We ran r2SCAN meta-GGA on Mo2Pt4NiSi5 (Pm) and found that its a-axis length is 5.479 angstrom, its length of lattice vector b is 3.426 angstrom and its lattice parameter c is 9.375 angstrom.
We ran SevenNet-0 (machine-learned potential) on NbV5Ga2 (P-4m2) and found that its polycrystalline shear modulus in the Voigt-Reuss-Hill approximation is 55.60 GPa, its modulus of elasticity (Hill average) is 150.9 GPa, its largest normal-mode wavenumber at the simulation cell's Brillouin-zone center is 250.8 cm⁻¹ and its E_mix (ref. V3Ga and Nb3Ga, both Pm-3n) is 15.43 meV per atom.
We ran DFT (PBEsol) on a (001)-oriented surface of C54 TiSi2 (Fddd) (film thickness 10.6 Å) and found that its specific surface energy is 2.1 J m⁻².
When a neutral Li interstitial in Zn2SnGeO6 (R3) (40-atom cell, from the pure elements) is calculated with PBE+D3(BJ) (remark: doubtful: it includes the strain energy of another functional's geometry), the formation energy E_f is -0.8 eV.
When the (010) surface of BeZn2S2Te (Imm2) (7.8 Å film) is calculated with r2SCAN meta-GGA, the IP is 5.0 eV.
When the (0001) surface of GaP (R-3m) (12.9 Å film) is calculated with DFT (PBE), the E_vac − EF is 4.4 eV. In experiments on GaP (F-43m), the work function is 4.7 eV.
We ran DFT (PBEsol) on S incorporated on the As sublattice in In4AlGaP4As2 (P2) (1 out of 4) and found that its substitution energy E_sub is -0.1 eV.
We ran DFT (PBE) on a (100)-oriented surface of tetragonal HfO2 (film thickness 9.0 Å) and found that its IP is 5.0 eV.
We ran DFT (PBEsol) on a neutral N vacancy (site 2 of 3) in GaAl5N6 (P31m) (supercell of 36 atoms) and found that its net magnetic moment of the simulation cell (spin only) is 0.998 Bohr magnetons and its maximum spin magnetic moment on a single atom is 0.175 Bohr magnetons.
When Ca2Si3C (R32) is calculated with DFT (PBE), the cell volume per atom is 18 Å3/atom.
We ran DFT (PBEsol) on a (10-10)-oriented surface of w-BN (film thickness 6.6 Å) and found that its IP is 5.8 eV.
We ran PET-MAD-S 1.6 (machine-learned potential) on a (010)-oriented surface of SiO2 (Pna21) (film thickness 14.1 Å) and found that its specific surface energy is 2.1 J m⁻². In the lab, SiO2 (amorphous) shows a mean surface energy of 0.259 J/m² (296 K, surface in air, HF solution calorimetry).
When a (11-20)-oriented surface of Mg2AsCl (R3m) (film thickness 6.5 Å) is calculated with DFT (PBEsol), the mean distance to the closest neighbouring atom is 2.533 angstrom, the height difference between the highest and lowest nuclei in the film is 4.830 angstrom and the shortest interatomic contact is 2.421 angstrom.
We ran r2SCAN meta-GGA on Ba4ZrTiSn2O12 (I4/mmm) and found that its density is 6.650 g cm⁻³, its mean distance to the closest neighbouring atom is 2.207 angstrom, its a-axis length is 5.828 angstrom, its lattice parameter c is 16.44 angstrom, its average distance d_avg from Ti to the 6 nearest atoms is 1.997 angstrom and its average distance d_avg from Zr to the 6 nearest atoms is 2.106 angstrom.
When H substituting for O (site 3 of 6) in Ta3NbO10 (Amm2) (1 in 20) is calculated with DFT (PBEsol) (remark: doubtful), the net magnetic moment of the simulation cell (spin only) is 0.082 Bohr magnetons and the maximum spin magnetic moment on a single atom is 0.012 Bohr magnetons.
When Ge3Si3N8 (Imm2) is calculated with HSE06 hybrid DFT, the calculated largest eigenvalue gap in the neighborhood of the Fermi level is 3.338 eV and the calculated occupied-unoccupied gap is 3.338 eV.